## FrBa₂Nb₃O₁₀ [P4/mmm, #123]
r2SCAN results
formation energy relative to the convex hull: 0.0 meV/atom
volumetric mass density: 6.18 g cm⁻³
ΔEf with SOC: -3.042 eV per atom